First-principles data

Compound & Symmetry & Method & Shear modulus μ [GPa] & E-modulus [GPa] \\
\hline
Nd5NiS4 & C2/m & r²SCAN & 41 & 105 \\
InZr3N2 & P63/mmc & r2SCAN+rVV10 & 106 & 264 \\
L10 MnPd & - & r²SCAN & 74 & 188 \\
Ba2FeO4 & P21/c & r²SCAN & 30 & 79 \\